First-principles data

At the LAK on r2SCAN geometries level, a Ga atom (bonded to 5 O; 2.46 Å from the defect) at interstitial H (charge -1; as a hydroxyl; nearest metals Ga at 2.4 Å, Ga at 2.5 Å, Zn at 2.8 Å, Ga at 2.9 Å and Ga at 3.1 Å) in InGaZnO4 in the amorphous phase (remark: such values missed their lab check; a learned potential made the glass; metals trap two of the electrons, and in HSE06 such forms are almost never as stable as charge +1) shows a C_Q(⁷¹Ga) of -18.3 MHz.
At the LAK on r2SCAN geometries level, a Ga atom (bonded to 5 O; 3.82 Å from the defect) at an O vacancy (charge +2; the missing O was bonded to 3 Ga; nearest metals Ga at 2.4 Å, Ga at 2.5 Å, Ga at 2.6 Å, Ga at 3.5 Å and Ga at 3.5 Å) in Ga2O3 in the amorphous phase (remark: such values missed their lab check; a learned potential made the glass; includes a lasting rearrangement of the glass) shows a C_Q(⁷¹Ga) of -15.0 MHz.